Computed values

## TiPbCaSrO6 (space group I-4)
DFT (PBE) results
remark: doubtful: it includes the strain energy of another functional's geometry
mixing energy relative to Sr2PbTiO6 and Ca2PbTiO6 in the I4/m structure: -0.932 meV atom⁻¹